r²SCANh run on C10H10Cl2CdN6O2 (P-1) finished: computed band gap = 3.69 eV
DFT-PBEsol run on tetragonal MnCo5Ga4 (P4/mmm) finished: shear sound speed (polycrystalline) = 3.059 km s⁻¹, Debye temperature from elastic wave velocities = 452.7 K
DFT-r2SCAN run on KPtO6I (P312) (remark: without LO-TO splitting) finished: highest phonon wavenumber at q = 0 (without LO–TO splitting) = 673 1/cm
PET-OMat-S (machine-learned potential) run on tetragonal W3Ir2Ni (P4/mmm) finished: Voigt–Reuss–Hill shear modulus = 146.4 GPa, aggregate Young's modulus Y (VRH) = 376.5 GPa, c11 = 578.2 GPa, c12 = 110.8 GPa, c13 = 205.5 GPa, c33 = 443.5 GPa
DFT-PBEsol run on K2AuGaF6 (C2/m) (remark: doubtful) finished: avg. NN distance r_NN = 2.058 Å, b lattice parameter = 9.887 Å
PBEsol+D3(BJ) run on 2H-CuGaO2, -1% [0001] uniaxial strain (remark: doubtful) finished: reciprocal of the direction-averaged inverse hole effective mass = 3.229 mₑ
DFT-PBEsol run on orthorhombic Mn3CuAl4 (Pmmm), (001) in-plane biaxial strain of -2.4% finished: electronic density of states near the Fermi level (within about 0.2 eV) = 0.786 states/eV per atom, electron spin polarization in an energy window around E_F = -53.09 %, highest spin magnetic moment among all atomic sites = 1.876 μ_B, E_strain = 17.26 meV/atom, average in-plane normal stress (+ tensile, − compressive) = -9.611 GPa
DFT-PBEsol run on monoclinic Y3Cu2Pd2Ga4 (Cm) finished: electronic density of states near the Fermi level (within about 0.4 eV) = 0.593 states/eV per atom